Calculated properties

Calculations on the (010) surface of FrCsPtSb2 (Cmcm) with r²SCAN+rVV10 yield a surface energy per unit area of 0.25 J/m2.